| Compound | System | Method | Remark | A(¹¹⁵In) principal value (smallest in magnitude) [MHz] | Principal ¹¹⁵In hyperfine coupling constant of intermediate magnitude [MHz] | ¹¹⁵In HFC tensor principal value of greatest magnitude [MHz] |
|---|---|---|---|---|---|---|
| bixbyite In2O3 | Mo incorporated on the In sublattice complexed with the F interstitial, charge 0, spin 1, on the In site with 6 O at a mean 2.19 Å, about C1 symmetry, nucleus: In with 6 O at 2.13 to 2.25 Å, 3.34 Å from the atom with the most spin | hybrid DFT (HSE06) | rough, as it's sensitive to the k-mesh; the isotropic part lacks core polarization | 125 | 125 | 132 |